Q: What does r²SCAN+rVV10 give for substitutional Ta on the W site next to Se vacancy in freestanding 2H-WSe2 monolayer?
A: The equilibrium charge state at midgap is -1 e.

Q: What does dielectric-dependent range-separated hybrid r²SCAN give for interstitial vanadium inside the layer in free-standing monolayer 2H-MoS2?
A: The equilibrium charge state at midgap is 0.00 e, the most positive thermodynamically stable charge is 1 e and the minimum stable charge state is -1 e.

Task: estimate the HSE06 result for the Au adatom on freestanding monolayer 2H-WS2 under 4% biaxial tensile strain.
Answer: equilibrium charge state at midgap 0.00 e, most positive thermodynamically stable charge 1 e and minimum stable charge state 0.00 e